1. free-standing (111) slab of cubic (Fm-3m) HfO<sub>2</sub> with 5 cation layers, surface oxygen replaced by fluorine (2 F per O), 2 O exchanged per side per 44 Å²: PBEsol on r²SCAN+rVV10 geometries (remark: not checked against measurements) energy of the crystal that it was cut from relative to the bulk monoclinic (P21/c) phase 203.4 meV per cation
2. NiSi (Pnma), dissolved Sb, rich limits set by the pure elements or spontaneous vacancies, ignoring other compounds: optB86b-vdW on r²SCAN geometries (remark: the same calculation in r2SCAN missed its lab check; this route is in doubt) equilibrium activation energy of diffusion by Si vacancies, from its most stable site (Ni-rich) 1.75 eV, equilibrium activation energy of diffusion by Si vacancies, from its most stable site (Si-rich) 2.73 eV
3. bare Ge(100), with buckled dimers (p(2×2)), C atom (in C4H10Ga; bonded to 2 H, C and Ga; one of 2 alike) of reacted GaEt3 (split into C4H10Ga (on Ge) and C2H5 (on Ge)), coverage 0.78 per nm²: r²SCAN+rVV10 (remark: other products may be lower) shortest bond length C-H 1.09 Å, longest bond length C-H 1.10 Å, bond length C-C 1.52 Å, bond length C-Ga 1.98 Å, height above the adsorbate-free surface's top heavy atom 1.6 Å
4. GaN, Be at the Ga position adjacent to the Ga vacancy, charge -2, spin 1, about C1 symmetry, nucleus: Ga with 4 N at 1.92 to 1.99 Å, 3.74 Å from the atom with the most spin: HSE06 quadrupole coupling eQVzz/h of ⁶⁹Ga 20.8 MHz, field-gradient asymmetry η 0.58, net spin on the atom (in its Voronoi cell) -0.005 electrons, net s spin on the atom (in its PAW sphere) -0.006 electrons, net p spin on the atom (in its PAW sphere) -0.011 electrons, net d spin on the atom (in its PAW sphere) 0.009 electrons
5. wurtzite CdSe (P63mc), interstitial Pt, in the growth that favours it most, with chemical potentials relative to the elements of -0.08 eV for Pt: r²SCAN+rVV10 with HSE06 band edges (remark: a lower state may be missing; an unsure finite-size correction; not checked against measurements) formation energy with Fermi level at valence band top (charge +4) 1.64 eV
6. Q³ α-cristobalite SiO<sub>2</sub>(101) surface (4.9 SiOH nm⁻²), band of the O-H stretch of weakly hydrogen-bonded OH bonded to Si (the lower in wavenumber of 2 such; 4 modes per cell), cell area 1.6 nm²: PBEsol (remark: not checked against measurements) infrared intensity (per cell, field normal to the surface) 59 km/mol
7. iridium (100) surface with adsorbed CH<sub>2</sub>CHCH<sub>2</sub>, surface cell area 1.19 nm²: rev-vdW-DF2 work function (3.4 per nm²) 4.36 eV, mean Bader charge per adsorbate (3.4 per nm²) -0.24 e, work function (4.2 per nm²) 4.17 eV, mean Bader charge per adsorbate (4.2 per nm²) -0.23 e, work function (5.0 per nm²) 4.22 eV, mean Bader charge per adsorbate (5.0 per nm²) -0.24 e
8. ligand exchange [Hf(OH)<sub>4</sub>(H<sub>2</sub>O)<sub>2</sub>] + C<sub>6</sub>H<sub>13</sub>NO<sub>4</sub> → [Hf(C<sub>6</sub>H<sub>10</sub>NO<sub>4</sub>)(OH)(H<sub>2</sub>O)<sub>2</sub>] + 3 H<sub>2</sub>O in water, ligand, in any protonation state: bicinate: r²SCAN-D4/SMD//B3LYP-D4 with no outer waters (remark: not checked against measurements, and ωB97M-V/SMD's mean absolute error on binding constants is 9.3 log units) log10 of the equilibrium constant at 25 °C 6.8
9. clean Al(111) surface, band of the antisymmetric N-C stretch of CH3 bonded to N (mixed with the rock of CH3 bonded to N; the higher in wavenumber of 2 such; one mode per cell) at the reacting site before the step SiMe3* → SiMe2* + Me* (earlier: SiMe3(NMe2) dissociates at its bond to NMe2), cell area 1.1 nm²: rev-vdW-DF2 (remark: not checked against measurements) infrared intensity (per cell, field normal to the surface) 0.0 km/mol
10. oxygen-vacancy–hydrogen complex near the interface of SiO<sub>2</sub>-capped polar GaN, GaN(0001)/a-SiO<sub>2</sub>, Ga face, interface 1, distance 1.2 Å into a-SiO<sub>2</sub>: HSE06 (remark: one site in one model; shallow levels aren't counted; the passivant doesn't stay bonded at the defect; includes a wider rearrangement of the stack) stable charge with the Fermi level at the VBM of GaN 3 e, stable charge with the Fermi level at the CBM of GaN -1 e
11. reaction C2H4* → 2 CH2* on Si-terminated PtSi(011) (axes b < a < c) precovered with 15.8 Si per nm², surface cell area 1.58 nm²: rev-vdW-DF2 (remark: the barrier may be too high, as the path starts above the reactants' lowest state; the surface itself rearranges; the search may have missed a lower arrangement of the layer) C-C distance in the transition state (breaking bond) 2.32 Å, magnitude of the transition state's imaginary frequency (rigid slab) 315 cm-1, net Bader charge on the adsorbate in the transition state -1.62 e, zero-point correction to the forward barrier -0.14 eV
12. reaction 6 MoF5(g) → Mo(s) + 5 MoF6(g): ωB97M(2) with measured sublimation enthalpies (remark: the same calculation in ωB97M-V missed its lab check) reaction enthalpy at 298 K -1.54 eV